Calculated properties

hexagonal Pd2ZrMg (space group P63/mmc) was studied in r2SCAN meta-GGA, where its polycrystalline transverse sound velocity equals 2.258 km s⁻¹ and its elastic Debye temperature θ_D equals 289.6 K. Within DFT (PBEsol), monoclinic TaMg2N3 (space group C2/c) is found to have a polycrystalline transverse sound velocity of 3.449 km s⁻¹ and an elastic Debye temperature θ_D of 498.0 K. Ga4Al2As3P3 (space group P3m1) was studied in DFT (PBEsol), where its polycrystalline transverse sound velocity equals 3.311 km s⁻¹ and its elastic Debye temperature θ_D equals 393.9 K. Within PET-OMat-S (machine-learned potential), CsMnFeO6 (space group P-31c) (remark: not the ground state) is found to have a polycrystalline transverse sound velocity of 2.003 km s⁻¹ and an elastic Debye temperature θ_D of 263.9 K. MnCo2Mg3 (space group P4/mmm) (on the lattice of MnCo2Tl3) was studied in r2SCAN meta-GGA, where its polycrystalline transverse sound velocity equals 2.807 km s⁻¹ and its elastic Debye temperature θ_D equals 349.9 K. Within DFT (PBEsol), tetragonal PdNi5 (space group P4/mmm) is found to have a polycrystalline transverse sound velocity of 3.125 km s⁻¹ and an elastic Debye temperature θ_D of 465.6 K. SrCa3Ir2Ag2N2 (space group Pmna) was studied in PET-MAD-S 1.6 (machine-learned potential), where its polycrystalline transverse sound velocity equals 2.317 km s⁻¹ and its elastic Debye temperature θ_D equals 281.2 K. Within DFT (PBEsol), orthorhombic Cu2SiS2Te (space group Imm2) is found to have a polycrystalline transverse sound velocity of 2.630 km s⁻¹ and an elastic Debye temperature θ_D of 324.2 K.